Relaxed structures from a DFT study of the reaction AlH3(N(CH3)3)* → AlH2(N(CH3)3)* + H* on Al-terminated Al3Ti(110) precovered with 10.0 Cl per nm²

They can include metastable forms and reference structures, such as a clean host or a free molecule. Learned potentials proposed many of the starting structures, and made any amorphous part.

A slab (Al66Cl14Ti18), relaxed in rev-vdW-DF2 with the first 48 atoms held:
98
Lattice="10.842 0 0 -2.7105 12.9145 0 0 0 27.5" pbc="T T F"
Al 1.355 2.152 6
Al 4.066 2.152 6
Al 6.776 2.152 6
Al 9.487 2.152 6
Al -1.355 6.457 6
Al 1.355 6.457 6
Al 4.066 6.457 6
Al 6.776 6.457 6
Al -1.355 10.762 6
Al 1.355 10.762 6
Al 4.066 10.762 6
Al 6.776 10.762 6
Al 0 0 7.355
Ti 2.711 0 7.355
Al 5.421 0 7.355
Ti 8.132 0 7.355
Ti 0 4.305 7.355
Al 2.71 4.305 7.355
Ti 5.421 4.305 7.355
Al 8.132 4.305 7.355
Al 0 8.61 7.355
Ti 2.711 8.61 7.355
Al 5.421 8.61 7.355
Ti 8.131 8.61 7.355
Al 1.355 2.152 8.71
Al 4.066 2.152 8.71
Al 6.776 2.152 8.71
Al 9.487 2.152 8.71
Al -1.355 6.457 8.71
Al 1.355 6.457 8.71
Al 4.066 6.457 8.71
Al 6.776 6.457 8.71
Al -1.355 10.762 8.71
Al 1.355 10.762 8.71
Al 4.066 10.762 8.71
Al 6.776 10.762 8.71
Ti 0 0 10.066
Al 2.711 0 10.066
Ti 5.421 0 10.066
Al 8.132 0 10.066
Al 0 4.305 10.066
Ti 2.71 4.305 10.066
Al 5.421 4.305 10.066
Ti 8.132 4.305 10.066
Ti 0 8.61 10.066
Al 2.711 8.61 10.066
Ti 5.421 8.61 10.066
Al 8.131 8.61 10.066
Al 9.496 2.169 11.345
Al 4.003 2.118 11.372
Al 6.695 2.105 11.354
Al 4.048 6.472 11.365
Al -1.334 10.741 11.39
Al 1.375 10.75 11.435
Al 1.348 2.146 11.515
Al 1.358 6.447 11.461
Al 6.747 6.451 11.481
Al 9.48 6.465 11.496
Al 4.063 10.778 11.494
Al 6.802 10.775 11.492
Ti 8.133 0.08 12.697
Al 8.02 3.98 12.715
Al -2.706 12.898 12.742
Al 5.386 0.031 12.818
Ti -0.019 4.241 12.764
Ti 5.375 4.245 12.781
Al 0.046 8.527 12.794
Ti 2.758 8.657 12.827
Ti 8.178 8.667 12.846
Ti -0.018 12.85 12.788
Al 2.693 4.298 12.87
Al 5.474 8.675 12.882
Al 4.237 6.449 13.904
Al 9.649 1.93 14.037
Al 4.129 2.192 13.969
Al 7.37 6.525 14.029
Al -1.559 10.893 14.106
Al 6.772 2.021 14.195
Al 1.002 6.35 14.166
Al 1.228 10.688 14.234
Cl 8.955 4.782 14.692
Al 3.896 10.239 14.722
Cl 5.441 11.907 14.819
Al 1.112 3.223 15.038
Cl 2.551 1.069 15.161
Al -1.31 8.134 15.188
Al 7.091 9.458 15.242
Cl 5.784 5.535 15.436
Cl 2.794 7.265 15.443
Cl 2.519 11.603 16.028
Cl 8.18 11.374 16.148
Cl 0.118 9.661 16.215
Cl 10.284 2.026 16.256
Cl -0.071 6.512 16.282
Cl 6.689 2.119 16.366
Cl 5.11 9.314 16.515
Cl 2.272 4.001 16.691
Cl 8.033 8.146 16.985
